The (0001) surface of Hf2Tl2N (space group P-3m1) was studied in r2SCAN meta-GGA, where its surface energy γ equals 0.3 J m⁻².
KScO2 (space group R-3m) was studied in HSE06 hybrid DFT, where its computed smallest valence-to-conduction band separation at the same k-point equals 5.90 eV, its mass per unit volume equals 3.53 g/cm3 and its signed distance to the hull of all other phases (positive above) equals -87 meV atom⁻¹. When it is measured, the density is 3.46 g/cm³ (α-NaFeO2 type, powder).
Within r2SCAN+rVV10, GdAg16Cd7InSn7Te16Se16 (space group Cmm2) (remark: the magnetic order is undecided) is found to have a maximum atomic magnetic moment μ_max of 6.98 Bohr magnetons, a μ_0M_s of 0.04 T and an energy of the lowest non-ferromagnetic order relative to the ferromagnetic state of 0.0 meV per magnetic atom.
Within r2SCAN+rVV10, Ba5As3O (space group I4/mcm) is found to have a G of 23 GPa and an elastic modulus (E) of 56 GPa.
Within DFT (PBEsol), Sc15Ru8IrPt7Si (space group Cm) is found to have a bulk modulus K of 168 GPa.
Sn5As6 (space group R3m) was studied in r2SCAN meta-GGA, where its enthalpy of formation equals 0.0 eV/atom.
Within r2SCAN+rVV10, CsY3F10 (space group Fm-3m) is found to have a net magnetic moment μ of 0.0 μ_B/atom.
Within r2SCAN meta-GGA, the (010) facet of CuAu5 (space group Imm2) is found to have an E_vac − E_F of 5.1 eV.
Within r2SCAN meta-GGA, a neutral N vacancy (V_N) in Sr24B7N23 (space group P4mm) is found to have a change in net magnetic moment per vacancy of 1 Bohr magnetons.
MgGa3SnP5 (space group P1) was studied in r2SCAN meta-GGA, where its computed E_gap equals 1.6 eV.
Ag2SnSe2S (space group Cmc21) was studied in r2SCAN+rVV10, where its flatness of the crystal's equilibrium form equals 1.43, its Wulff area ratio A_{hkl}/A_total for the dominant form equals 40 % and its average surface energy γ_avg of the Wulff particle equals 0.35 J m⁻².
Within r2SCAN+U, BaLa2NiO5 (space group Immm) is found to have a V/N of 15 Å³/atom.
Within r2SCAN meta-GGA, Gd2YMg2Si3O11N (space group I-4) is found to have a mass per unit volume of 5.38 g/cm3.
Within r2SCAN meta-GGA, Zr3Ni5Pd4 (space group P-3m1) is found to have a mass per unit volume of 9.58 g/cm3, a signed distance to the hull of all other phases (positive above) of 37 meV atom⁻¹, a cohesive energy of 5.31 eV/atom and a density of states at the Fermi level of 0.31 per eV per atom.
The (0001) surface of Na2Pt3P (space group R-3m) was studied in r2SCAN meta-GGA, where its molecular H2O adsorption energy (DFT, r2SCAN) equals -0.70 eV.
Within r2SCAN meta-GGA, Cr2VBO6 (space group P21/c) is found to have a computed E_gap of 1.0 eV.
Mo2Pd (space group P21/m) was studied in DFT (PBEsol), where its bulk modulus K equals 259 GPa.
Within r2SCAN+rVV10, CsBiHf2S6 (space group C2/m) is found to have a bulk modulus K of 26 GPa.
The (101) facet of TlAgMgHgS4 (space group I-4) was studied in r2SCAN meta-GGA, where its surface energy γ equals 0.5 J m⁻².
Within r2SCAN+U, SrCu2O4 (space group P4/mnc) is found to have a V/N of 14 Å³/atom.
Within r2SCAN+rVV10, ZnBe3Te4 (space group R3m) is found to have a mass per unit volume of 5.25 g/cm3, a signed distance to the hull of all other phases (positive above) of 22 meV atom⁻¹ and a cohesive energy of 3.38 eV/atom.
Within r2SCAN meta-GGA, Ta4RhPt7 (space group C2) is found to have a mass per unit volume of 19.32 g/cm3, a signed distance to the hull of all other phases (positive above) of 23 meV atom⁻¹, a cohesive energy of 7.19 eV/atom and a density of states at the Fermi level of 0.48 per eV per atom.
Mn2C (space group I41/amd) was studied in r2SCAN meta-GGA, where its maximum atomic magnetic moment μ_max equals 3.04 Bohr magnetons, its μ_0M_s equals 0.00 T, its modulus of the electron spin polarization P(E_F) equals 0.00 % and its energy of the lowest non-ferromagnetic order relative to the ferromagnetic state equals -17 meV per magnetic atom.
Cd2(CO3)F2 (space group Pbcn) was studied in HSE06 hybrid DFT, where its computed smallest valence-to-conduction band separation at the same k-point equals 4.13 eV, its bandgap calculated with spin–orbit coupling (SOC) equals 4.13 eV, its mass per unit volume equals 5.76 g/cm3 and its signed distance to the hull of all other phases (positive above) equals 46 meV atom⁻¹.